crystal; space group; functional; transverse elastic wave velocity in the polycrystal [km/s]; θ_D from elastic constants [K]
Zr₂HfN₃; P2₁/m; PET-MAD-S 1.6 (machine-learned potential); 3.749; 541.0